Simulation summary

| compound | space group | system | method | remark | result |
|---|---|---|---|---|---|
| Ba6HfO8 | Fm-3m | (111) surface | r²SCAN | on (111), C next to Ba, H to Ba and O | barrier to splitting gaseous CH4 in r2SCAN 0.27 eV; barrier to splitting adsorbed CH4 in r2SCAN 0.52 eV; transition-state energy for splitting CH4 in r2SCAN 0.27 eV |
| La₃Tl | #221 | (111) slab | r²SCAN | on (111), next to La | barrier to splitting gaseous CH4 in r2SCAN 0.67 eV; transition-state energy for splitting CH4 in r2SCAN 0.67 eV; energy of CH4's fragments side by side in r2SCAN -0.43 eV |